Q: What does r2SCAN+U give for NiSn$_3$(PO$_4$)$_4$ (space group Pm, #6)?
A: The electrons per atom (filled shells, Ni 3d) is 8.1, the band centre from the valence band top (filled shells, Ni 3d) is -4.68 eV, the electrons per atom (filled shells, Sn 5s) is 1.1, the band centre from the valence band top (filled shells, Sn 5s) is -6.36 eV, the electrons per atom (filled shells, Sn 5p) is 0.9 and the band centre from the valence band top (filled shells, Sn 5p) is -7.06 eV.

Q: What does r2SCAN give for BaBi2F11 (space group Ibam)?
A: The electrons per atom (filled shells, F 2p) is 5.6 and the band centre from the Fermi level (filled shells, F 2p) is -3.45 eV.

Task: estimate the r2SCAN+rVV10 result for K$_6$Ti$_2$OS$_6$ (space group P2$_1$/c, #14).
Answer: electrons per atom (filled shells, S 3p) 5.0 and band centre from the valence band top (filled shells, S 3p) -1.09 eV

Task: estimate the r2SCAN result for HfZr$_2$TiCu$_2$ (space group P4mm, #99).
Answer: electrons per atom (filled shells, Hf 5d) 3.2, band centre from the Fermi level (filled shells, Hf 5d) -1.92 eV, electrons per atom (filled shells, Zr 4d) 3.2, band centre from the Fermi level (filled shells, Zr 4d) -1.66 eV, electrons per atom (filled shells, Ti 3d) 2.9 and band centre from the Fermi level (filled shells, Ti 3d) -1.51 eV

Task: estimate the r2SCAN+rVV10 result for Cs3P2 (space group C2/c).
Answer: electrons per atom (filled shells, Cs 5p) 5.9, band centre from the Fermi level (filled shells, Cs 5p) -10.16 eV, electrons per atom (filled shells, P 3p) 4.2 and band centre from the Fermi level (filled shells, P 3p) -2.20 eV

Q: What does r2SCAN give for LaNpSn$_6$ (space group P4/mmm, #123)?
A: The electrons per atom (filled shells, Np 5f) is 4.2, the band centre from the Fermi level (filled shells, Np 5f) is -1.32 eV, the electrons per atom (filled shells, Sn 5s) is 1.5, the band centre from the Fermi level (filled shells, Sn 5s) is -7.12 eV, the electrons per atom (filled shells, Sn 5p) is 2.4 and the band centre from the Fermi level (filled shells, Sn 5p) is -2.95 eV.

Q: What does r2SCAN give for U4CoGa12 (space group Im-3m)?
A: The electrons per atom (filled shells, Ga 4s) is 1.0, the band centre from the Fermi level (filled shells, Ga 4s) is -6.18 eV, the electrons per atom (filled shells, Ga 4p) is 1.8 and the band centre from the Fermi level (filled shells, Ga 4p) is -3.07 eV.

Task: estimate the r2SCAN result for CaAgAu$_2$Ga (space group I$\bar{4}$m2, #119).
Answer: electrons per atom (filled shells, Ag 4d) 9.8, band centre from the Fermi level (filled shells, Ag 4d) -4.98 eV, electrons per atom (filled shells, Au 5d) 9.7, band centre from the Fermi level (filled shells, Au 5d) -4.81 eV, electrons per atom (filled shells, Ga 4s) 1.6 and band centre from the Fermi level (filled shells, Ga 4s) -6.09 eV